Simulation summary

## diamond cubic Si [Fd-3m], Fe at a substitutional site, charge +1, spin 3/2, about Cs symmetry, nucleus: Si with 3 Si at 2.32 to 2.37 Å and 1 Fe at 2.39 Å, 2.39 Å from the atom with the most spin, mean of 2 alike
PBEsol on HSE06 geometries results
remark: not fully relaxed; another electronic state than HSE06's; may be spin-contaminated; not a gapped ground state in this method; sensitive to the k-mesh; rough, as it's sensitive to the k-mesh; the isotropic part lacks core polarization
isotropic ²⁹Si hyperfine parameter A_iso: 8.48 MHz
²⁹Si anisotropic HFCC A_aniso (A∥ = A_iso + 2A_aniso): 0.91 MHz

## β-Si3N4, Au interstitial defect, charge -2, spin 1/2, about Cs symmetry, nucleus: Si with 4 N at 1.78 to 1.89 Å and 1 Si at 2.47 Å, with the most spin, mean of 2 alike
PBEsol on HSE06 geometries results
remark: this charge is never the stable one; the isotropic part lacks core polarization
isotropic ²⁹Si hyperfine parameter A_iso: -212 MHz
²⁹Si anisotropic HFCC A_aniso (A∥ = A_iso + 2A_aniso): -21.5 MHz

## 3C-SiC [F-43m], Si vacancy defect, 3C polytype, charge -1, spin 3/2, about Td symmetry, nucleus: Si with 4 C at 1.83 to 1.91 Å, 1.83 Å from the atom with the most spin, mean of 12 alike
PBEsol on HSE06 geometries results
remark: the isotropic part lacks core polarization
isotropic ²⁹Si hyperfine parameter A_iso: 6.51 MHz
²⁹Si anisotropic HFCC A_aniso (A∥ = A_iso + 2A_aniso): -0.19 MHz

## quartz (SiO2) [P3221], complex formed by a Mg atom occupying a Si lattice site and a B atom occupying a Si lattice site, charge -2, spin 1/2, about C1 symmetry, nucleus: Si with 4 O at 1.59 to 1.64 Å, 3.73 Å from the atom with the most spin
DFT-HSE06 results
remark: the isotropic part lacks core polarization
isotropic ²⁹Si hyperfine parameter A_iso: 0.45 MHz
²⁹Si anisotropic HFCC A_aniso (A∥ = A_iso + 2A_aniso): -0.29 MHz

## HfSiO4 [I41/amd], N on O's site, charge +2, spin 1/2, about C1 symmetry, nucleus: Si with 4 O at 1.60 to 1.77 Å, 2.57 Å from the atom with the most spin
DFT-HSE06 results
remark: a lower, rearranged state exists; the isotropic part lacks core polarization
isotropic ²⁹Si hyperfine parameter A_iso: -23.6 MHz
²⁹Si anisotropic HFCC A_aniso (A∥ = A_iso + 2A_aniso): -3.49 MHz

## sinoite (Si2N2O), complex formed by a H interstitial defect and an Al atom occupying a Si lattice site, charge +1, spin 1/2, about C1 symmetry, nucleus: Si with 1 O at 1.60 Å and 3 N at 1.70 to 1.77 Å, 1.77 Å from the atom with the most spin
DFT-HSE06 results
remark: the isotropic part lacks core polarization
isotropic ²⁹Si hyperfine parameter A_iso: 24.2 MHz
²⁹Si anisotropic HFCC A_aniso (A∥ = A_iso + 2A_aniso): -0.22 MHz

## zinc-blende SiGe [F-43m], interstitial B, an ordered alloy, charge 0, spin 1/2, about Cs symmetry, nucleus: Si with 4 Ge at 2.40 to 2.46 Å, 5.85 Å from the atom with the most spin
DFT-HSE06 results
remark: this charge is never the stable one; the isotropic part lacks core polarization
isotropic ²⁹Si hyperfine parameter A_iso: -57.2 MHz
²⁹Si anisotropic HFCC A_aniso (A∥ = A_iso + 2A_aniso): -4.02 MHz